{"formula": "NaAu2As", "sg": "Cmcm", "xc": "DFT (r2SCAN)", "computed E_g [eV]": 0.0}